First-principles data

Ta2PSbS2 (Cm) by PBE -> average bond length from Ta to its 5 closest atoms 2.524 Å